With r2SCAN, we obtain for AtCsO$_{6}$Pt in P312, #149 a mean electron effective mass of 4.80 electron masses. With r2SCAN, we obtain for IrLa$_{6}$Mg$_{23}$ in Fm$\bar{3}$m, #225 an electrons per atom (filled shells, La 5d) of 2.7, a band centre from the Fermi level (filled shells, La 5d) of -1.50 eV, an electrons per atom (filled shells, La 4f) of 0.1, a band centre from the Fermi level (filled shells, La 4f) of -1.45 eV, an electrons per atom (filled shells, Ir 5d) of 7.9 and a band centre from the Fermi level (filled shells, Ir 5d) of -3.00 eV. Calculations on Al$_{2}$CaMgPd$_{2}$ in P$\bar{3}$m1, #164 with r2SCAN yield a reflectance (450 nm) of 31 %, a reflectance (550 nm) of 78 %, a reflectance (633 nm) of 81 % and a reflectance (650 nm) of 80 %. Calculations on Fe4CuZn5 in P4/mmm with r2SCAN yield a largest spin moment within a sphere of 2.73 μB. With HSE06, we obtain for cesium oxotetrafluorovanadate(V) in Pnma, #62 a computed least direct gap of 5.51 eV and a computed band gap with spin-orbit coupling of 5.51 eV. With r2SCAN with spin–orbit coupling, we obtain for F$_{4}$NaTl in P4/mmm, #123 a valence spin splitting of 0.00 meV, a valence spin splitting coefficient α of 0.00 eV Å, a conduction spin splitting of 0.00 meV and a conduction spin splitting coefficient α of 0.00 eV Å. With r2SCAN+rVV10, we obtain for K$_{3}$La$_{2}$S$_{6}$Th in C2/m, #12 a mean Bader basin volume (K) of 21.0 Å³, a mean Bader basin volume (La) of 21.9 Å³, a mean Bader basin volume (Th) of 22.2 Å³ and a mean Bader basin volume (S) of 34.3 Å³. With r2SCAN+rVV10, we obtain for C$_{16}$H$_{40}$Br$_{6}$Mg$_{4}$O$_{5}$ in I$\bar{4}$, #82 a shear modulus of 5.4 GPa, a Young's modulus of 13.7 GPa, a Poisson ratio of 0.27, a density of 1.89 g/cm³, a hydrostatic bulk modulus of 10.0 GPa and a universal anisotropy index of 0.21.